DFT results

Q: What does PBEsol give for CePdBi (space group P63/mmc, #194) (remark: without LO-TO splitting)?
A: The highest Γ-point phonon frequency is 166 cm⁻¹.

Q: What does PBEsol give for LaIn2Al (space group P4/mmm, #123) (remark: without LO-TO splitting)?
A: The highest Γ-point phonon frequency is 204 cm⁻¹.

Task: estimate the GFN1-xTB (tight binding) result for ordered Si0.3Ge0.7 (space group R3m, #160) (remark: without LO-TO splitting).
Answer: highest Γ-point phonon frequency 423 cm⁻¹

Q: What does r2SCAN+D3(BJ) give for NOF (space group P212121) (at 3 GPa) (remark: doubtful: the cells may differ in a second way, such as a distortion that only some of them made, so their differences needn't come from the stated change; without LO-TO splitting)?
A: The highest Γ-point phonon frequency is 2167 cm⁻¹.

Q: What does r2SCAN give for NbInGa (space group Cmcm, #63) (remark: without LO-TO splitting)?
A: The highest Γ-point phonon frequency is 229 cm⁻¹.

Task: estimate the r2SCAN+rVV10 result for ordered WSe0.25Te1.75 (space group Cm, #8) (-1.6% uniaxial deformation along [001]) (remark: without LO-TO splitting).
Answer: highest Γ-point phonon frequency 266 cm⁻¹

Task: estimate the rev-vdW-DF2 result for TaMoN (space group P4/nmm, #129) (remark: without LO-TO splitting).
Answer: highest Γ-point phonon frequency 601 cm⁻¹

Q: What does PBEsol give for TaVIr6Al4 (space group I4/mmm, #139) (+2.4% uniaxial deformation along [001]) (remark: without LO-TO splitting)?
A: The highest Γ-point phonon frequency is 389 cm⁻¹.

Q: What does PBEsol give for KBiTe2 (space group R-3m, #166) (remark: without LO-TO splitting)?
A: The highest Γ-point phonon frequency is 130 cm⁻¹.

Q: What does MACE-MPA-0 (machine-learned potential) give for MgSn2Bi2 (space group Cmc21) (on the lattice of MgSn2Sb2) (remark: without LO-TO splitting)?
A: The highest Γ-point phonon frequency is 160 cm⁻¹.

Q: What does PET-MAD-S 1.6 (machine-learned potential) give for WMoGeSi3 (space group Amm2, #38) (remark: without LO-TO splitting)?
A: The highest Γ-point phonon frequency is 412 cm⁻¹.

Q: What does r2SCAN give for Ti3In2 (space group R-3m, #166) (remark: doubtful; without LO-TO splitting)?
A: The highest Γ-point phonon frequency is 243 cm⁻¹.